{"compound": "ZrLi2Rb2Te4", "space_group": "C2, #5", "system": "Vac(Li)⁰ center (site 2 of 2), 36-atom host supercell, chemical potentials taken from the elemental phases", "method": "r²SCAN", "defect formation energy [eV]": 2.77}
{"compound": "Zn3K2O4", "space_group": "C2/c, #15", "system": "Vac(Zn)⁰ center (site 1 of 2), 36-atom host supercell, chemical potentials taken from the elemental phases", "method": "HSE", "remark": "doubtful: it includes the strain energy of another functional's geometry", "defect formation energy [eV]": 5.74}
{"compound": "In3Rh2Ti3", "space_group": "P-62m, #189", "system": "Ti(In)⁰ center, 24-atom host supercell, chemical potentials taken from the elemental phases", "method": "GGA-PBEsol", "defect formation energy [eV]": 0.78}
{"compound": "Ni3Sc3Mg2", "space_group": "P63/mcm, #193", "system": "Sc(Mg)⁰ center, 32-atom host supercell, chemical potentials taken from the elemental phases", "method": "r²SCAN", "defect formation energy [eV]": -0.19}
{"compound": "InCu4Ca", "space_group": "F-43m, #216", "system": "Ca(In)⁰ center, 24-atom host supercell, chemical potentials taken from the elemental phases", "method": "HSE", "remark": "doubtful: it includes the strain energy of another functional's geometry", "defect formation energy [eV]": 1.27}
{"compound": "RuHfPb2O6", "space_group": "I4/m, #87", "system": "Vac(Pb)⁰ center, 30-atom host supercell, chemical potentials taken from the elemental phases", "method": "r²SCAN", "defect formation energy [eV]": 1.54}
{"compound": "BiPd9Nb2", "space_group": "P4/mmm, #123", "system": "Vac(Pd)⁰ center (site 4 of 4), 24-atom host supercell, chemical potentials taken from the elemental phases", "method": "r2SCAN+SOC", "remark": "doubtful: it includes the strain energy of another functional's geometry", "defect formation energy [eV]": 1.34}
{"compound": "ordered WS0.25Te1.75", "space_group": "P3m1, #156", "system": "Vac(Te)⁰ center (site 3 of 7), 36-atom host supercell, chemical potentials taken from the elemental phases", "method": "HSE", "remark": "doubtful: it includes the strain energy of another functional's geometry", "defect formation energy [eV]": 2.77}